| Formula | Space group | System | Method | Remark | Result |
|---|---|---|---|---|---|
| amorphous oxide of Ga and Zn in the atomic ratio 1:5 | - | Zn atom (bonded to 5 O at 2.01 to 2.18 Å), defect-free, melt-quenched sample 4 | r²SCAN | such values missed their lab check; a learned potential made the glass | quadrupole coupling C_Q of ⁶⁷Zn 14.5 MHz; field-gradient asymmetry η 0.61 |
| a-In–Ga–Zn–O with cation ratio In:Ga:Zn = 1:4:1 | - | In atom (bonded to 6 O; to 5 O without the defect; 3.17 Å from the defect) at an O vacancy holding one H (charge -1; as H on metal; the missing O was bonded to 1 In and 2 Ga; nearest metals In at 1.7 Å, Ga at 1.9 Å, Ga at 1.9 Å, Ga at 3.2 Å and Ga at 3.6 Å) | HSE06 on r²SCAN geometries | such values missed their lab check, which had only other elements; a learned potential made the glass; metals trap two of the electrons, and in HSE06 such forms are almost never as stable as charge +1 | quadrupole coupling C_Q of ¹¹⁵In -123 MHz |
| isolated Pt adatom on Ti(0001) under 1.5% biaxial tensile strain | - | - | PBEsol | - | distance to the nearest Ti atom (at the easiest hop's saddle) 2.43 Å; height above the clean surface's outermost atom (at the easiest hop's saddle) 1.76 Å; magnitude of its Hirshfeld spin moment (at the easiest hop's saddle) 0.00 μB |
| hydrogenated amorphous SiCN with 21 atomic percent hydrogen (simulated as Si₄₆N₃₂C₂₆H₂₈) | - | reaction Si-C + H2 → Si-H + H-C of one molecule with one Si-C bond, at one 1.9 Å bond picked for a low product, with the attacked Si bonded to 2 N and 2 C, and the leaving C to 3 Si at angles of 110° and 117° to the bond, in the product | r²SCAN+rVV10 | the glass is a bond-switching model; other bonds change too | distance from the attacked Si to the leaving C 3.39 Å; distance from the attacked Si to the molecule's attacking H 1.44 Å; distance from the molecule's attacking H to the transferred H 1.94 Å; distance from the leaving C to the transferred H 1.08 Å |
| substrate-free ZrO₂ film 6 cation layers thick, cut parallel to the (101) plane of the tetragonal P42/nmc crystal | - | bare slab with 2 Nd replacing Zr in the second cation layer and 1 oxygen vacancy per 45 Å² in-plane cell, indices in the 3.6 × 3.6 × 5.2 Å basis | LDA on r²SCAN+rVV10 geometries | not checked against measurements | solution energy (taking up hexagonal Nd2O3 and giving off monoclinic ZrO2) -0.555 eV per Nd; change on doping in the vacuum-level step (face near the dopants minus far face) -1.11 eV |
| inward F diffusion at W(100) | - | 1.2 F nm⁻², initial state: lowest-energy site ≤ 2.15 Å deep, final state: lowest-energy site 2.15–4.3 Å deep | rev-vdW-DF2 | not checked against measurements | overall barrier (without zero-point energy) 0.87 eV; zero-point correction to the barrier 0.03 eV; rate prefactor (300 °C) 9.7e+11 s⁻¹ |
| monoclinic HfO2 | P21/c | Si on Hf's site next to Ti on Hf's site, charge -1, C1 symmetry, local vibrational mode: the highest of 3, mainly a stretch of O-Si | r²SCAN | its lab check passed, but had no case like this | isotope shift of the harmonic wavenumber (³⁰Si in place of ²⁸Si at the defect's Si) -9.7 cm-1; isotope shift of the harmonic wavenumber (¹⁸O in place of ¹⁶O at an O 1.64 Å from the defect's Si) -13.5 cm-1 |
| uncovered (110) face of molybdenum | - | C atom (bonded to 3 H and Al) of intact adsorbed AlMeCl2, surface coverage 0.89 nm⁻² | RPBE ΔSCF on r²SCAN+rVV10 geometries | its lab check passed, but had no case like this; at best metastable, as a reacted form is lower; a charge-transfer final state, so the main line may lie higher | core-level C 1s binding energy (from the Fermi level, calibrated to one measured line) 283.43 eV |
| amorphous oxide of In and Ga in the atomic ratio 2:1 | - | Ga atom (bonded to 4 O; 3.61 Å from the defect) (the higher in coupling of 2 such) at an O vacancy holding two H (charge +2; as one H on metal and a hydroxyl; the missing O was bonded to 4 In; nearest metals In at 2.1 Å, In at 2.2 Å, In at 2.5 Å, In at 2.6 Å and Ga at 3.6 Å) | LAK on r²SCAN geometries | such values missed their lab check; a learned potential made the glass | quadrupole coupling C_Q of ⁷¹Ga 23.0 MHz |
| amorphous SiO2 with one OH group to six Si (modelled as Si36O75H6) | - | reaction Si-O + CH3OH → Si-OCH3 + H-O of one molecule with one Si-O bond, at one 1.64 Å bond picked as typical, with the attacked Si bonded to 4 O, and the leaving O to 2 Si at an angle of 132° to the bond | transition-state theory on r²SCAN+rVV10 | not checked against measurements; the glass is a bond-switching model; leaves out any barrier to the bond's final parting; includes a lasting rearrangement of the glass; no tunnelling or back reaction | log10 of the rate per bond in s⁻¹ (in equilibrium with the gas at 1 bar, 400 °C) -8.1; log10 of the rate per bond in s⁻¹ (in equilibrium with the gas at 1 bar, 900 °C) -3.1 |
| Si–Ge oxidation by HO₂⁻(aq) in SiGe modeled as the SiH₂(GeH₃)-GeH₃ cluster | - | 2 more waters included explicitly, 1 mol dm⁻³ etchant, oxidation proceeds stepwise | LC-ωPBE-D3(BJ)/SMD//B3LYP-D4 | this method missed its lab check | Gibbs energy of the reactant complex relative to the separated reactants (25 °C) 31.7 kJ/mol; Gibbs energy of the first transition state relative to the separated reactants (Si-O forms, 25 °C) 39.0 kJ/mol; Gibbs energy of the intermediate relative to the separated reactants (adduct, 25 °C) 35.1 kJ/mol; Gibbs energy of the second transition state relative to the separated reactants (Ge-O forms, Si-Ge breaks, O-O breaks and H transfer, 25 °C) 79.0 kJ/mol; Gibbs energy of the product complex relative to the separated reactants (25 °C) -395.9 kJ/mol |
| wurtzite ZnO | P6₃mc | silver on the zinc site next to nitrogen on the oxygen site, charge +3, spin 1/2, about Cs symmetry, nucleus: Zn with 3 O at 1.89 to 1.93 Å, 2.82 Å from the atom with the most spin, mean of 2 alike | HSE06 | - | quadrupole coupling eQVzz/h of ⁶⁷Zn 54.9 MHz; field-gradient asymmetry η 0.20; net spin on the atom (in its Voronoi cell) 0.009 electrons; net s spin on the atom (in its PAW sphere) 0.001 electrons; net p spin on the atom (in its PAW sphere) 0.003 electrons; net d spin on the atom (in its PAW sphere) 0.003 electrons |
| iron interstitial (Fe_i) in the vicinity of the Si(001)–SiO₂ interface (structural model 2) | - | 1.5 Å into the Si from interface 1, bonded to 4 O at charge +2, bonded to 6 Si at charge -2, Fermi level at the VBM of Si, against bcc Fe | HISS | one site in one model; includes a wider rearrangement of the stack; the defect moves or rebonds away from this site; its depth differs with its charge; a hybrid's energy for a metal is a doubtful reference; not checked against measurements | formation energy (charge +2) 0.03 eV |
| glassy La₂Si₂O₇ | - | one H2 molecule, at one cell's bottleneck, in a ring of 2 La, 3 Si and 5 O atoms, centred 1.76 Å from the nearest atom of the undisturbed glass, closest contact H to O 1.96 Å | r²SCAN+rVV10 | not checked against measurements; a learned potential made the glass; a structure isn't fully relaxed; the top is approximate, as no saddle converged | barrier to permeation (highest point of the easiest path through the glass, relative to the free gas) 0.97 eV; barrier to diffusion (highest point of the easiest path through the glass, relative to the lowest site) 0.89 eV; zero-point correction to the barrier to permeation 0.16 eV |
| reactant adduct in the vapor-phase ligand-exchange step BHCl₂ + AlH₃ → BH₂Cl + AlH₂Cl | - | total electron spin 0 | PW6B95-D3(BJ)//ωB97X-D3(BJ) | not checked against measurements | enthalpy at 298 K relative to the separated reactants -86.8 kJ/mol |
| dissociation of adsorbed SiH₃Cl into SiH₃* and Cl* on Si-terminated TaSi₂(10-12) bearing 7.9 CH₃ per nm² | - | cell cross-section 1.53 nm^2 | rev-vdW-DF2 | this method missed its lab check on clean surfaces' barriers; the surface itself rearranges; an adsorbed state may be short-lived; it may split as it lands; the layer has a lower arrangement that the search missed; the barrier may be far too high, as the path may not begin at the reactant's lowest pose; the saddle has no imaginary mode on a rigid slab; further bonds break past the saddle | activation barrier from the adsorbed reactant 0.92 eV |
| reaction Si2H6* → 2 SiH3* on Co/Si-terminated CoSi(100) precovered with 13.7 Si per nm² | - | cell cross-section 1.17 nm^2 | RPBE//rev-vdW-DF2 | it binds differently on the clean surface | energy of the transition state less that on the clean surface, both relative to the gas 2.13 eV |
| gaseous In(CH3C(O)O)F2 | - | - | ωB97X-D3(BJ) | - | dipole moment 4.41 D |
| aqueous SiF₃-OSi(OH)₃ + H₂O₂ reaction (Si–O cleaved, etchant O–O bond preserved, SiO₂ cluster model) | - | associative pathway, 3 additional explicit waters, etchant concentration 1 mol/L | ωB97M-V/C-PCM//B3LYP-D4 | this method missed its lab check | Gibbs energy of the reactant complex relative to the separated reactants (25 °C) 13.3 kJ/mol; Gibbs energy of the first transition state relative to the separated reactants (Si-O forms and H transfer, 25 °C) 27.3 kJ/mol; Gibbs energy of the first intermediate relative to the separated reactants (adduct, 25 °C) 38.1 kJ/mol; Gibbs energy of the second transition state relative to the separated reactants (Si-O forms, 25 °C) 59.9 kJ/mol; Gibbs energy of the second intermediate relative to the separated reactants (adduct, 25 °C) 48.8 kJ/mol; Gibbs energy of the third transition state relative to the separated reactants (H transfer, 25 °C) 57.6 kJ/mol |
| amorphous oxide of In and Ga in the atomic ratio 1:2 | - | Ga atom (neighbours O at 1.83, 1.89, 1.90 and 1.91 Å; H at 1.74 Å; nearest metal In at 2.90 Å; 1.74 Å from the defect) at interstitial H (charge -1; as H on metal; nearest metals Ga at 1.7 Å, In at 1.9 Å, In at 2.4 Å, Ga at 2.9 Å and Ga at 3.4 Å) | r²SCAN | such values missed their lab check; a learned potential made the glass; usually not the lowest form at this charge | quadrupole coupling C_Q of ⁷¹Ga 18.5 MHz; field-gradient asymmetry η 0.16 |
| amorphous oxide of In and Zn in the atomic ratio 1:5 | - | Zn atom (bonded to 4 O; 3.90 Å from the defect) at interstitial H (charge -1; as H on metal; nearest metals Zn at 1.7 Å, Zn at 1.7 Å, Zn at 2.6 Å, In at 2.6 Å and In at 3.3 Å) | r²SCAN | not checked against measurements; a learned potential made the glass; usually not the lowest form at this charge; without the cell's charged background, about 0.2 eV higher per unit of positive charge; with the core hole its sign may differ | initial-state Zn 1s binding-energy shift (relative to its element's mean in the defect-free film) 0.38 eV; initial-state Zn 1s binding-energy shift (relative to the same atom without the defect) 0.23 eV |
| amorphous In-Ga oxide (In:Ga = 1:1) | - | In atom (bonded to 5 O; to 6 O without the defect; 4.00 Å from the defect) at an O vacancy (charge +2; the missing O was bonded to 2 In and 2 Ga; nearest metals Ga at 2.0 Å, Ga at 2.1 Å, In at 2.4 Å, In at 2.5 Å and Ga at 3.2 Å) | HSE06 on r²SCAN geometries | such values missed their lab check, which had only other elements; a learned potential made the glass | quadrupole coupling C_Q of ¹¹⁵In -313 MHz |
| H_i defect in amorphous In-Ga-Mg oxide, cation ratio In:Ga:Mg = 1:1:1 | - | 154-atom cell, configuration 1 | DD-PBE0 | a learned potential made the glass; the activation energy is too high, to judge by measurements on In-Ga-Zn oxides; corrected for the glass's own relaxation | long-range migration barrier from the deepest site (charge +1) 1.61 eV |
| unsupported ML h-BN | - | one impact of a neutral 5 eV F atom, normal impact, line of incidence missing the top B by 0.71 Å and the top N by 0.73 Å, substrate at 0 K, z measured downward from the highest host atom, z < 0 above | r²SCAN molecular dynamics | one trajectory, not a mean | gain in potential energy (at 1.2 fs) -0.47 eV; gain in potential energy (at 9.6 fs) -0.77 eV; gain in potential energy (at 17.8 fs) -0.72 eV; gain in potential energy (at 27.7 fs) 2.25 eV; gain in potential energy (at 33.8 fs) 0.69 eV; gain in potential energy (at 74.4 fs) 2.36 eV |